[HSE06] monoclinic ZrO2 (P2_1/c), Se dopant on an O site, charge -1, spin 1/2, on the O site with 3 Zr at a mean 2.09 Å, about C1 symmetry, nucleus: Zr with 7 O at 2.04 to 2.34 Å and 1 Se at 3.42 Å, 4.03 Å from the atom with the most spin (remark: hardly checked against measurements for such a metal; much of the isotropic part may be the PAW potential's error; the isotropic part is numerically unsure by about 3 MHz; the orbital term is left out, and may be large; the isotropic part lacks core polarization): isotropic ⁹¹Zr hyperfine coupling a = 3.21 MHz
[r2SCAN on HSE06 geometries] ordered Hf0.5Zr0.5O2 (Pc), Y dopant on a Hf site, polar orthorhombic phase, Hf and Zr in alternate (001) planes, charge +1, spin 1, about C1 symmetry, nucleus: Zr with 7 O at 2.06 to 2.24 Å, 4.21 Å from the atom with the most spin (remark: a lower, rearranged state exists; the defect's images may have set the spin's place; the isotropic part is numerically unsure by about 3 MHz; the isotropic part lacks core polarization; in a test radical the isotropic part was over 25% off the all-electron value): isotropic ⁹¹Zr hyperfine coupling a = 5.82 MHz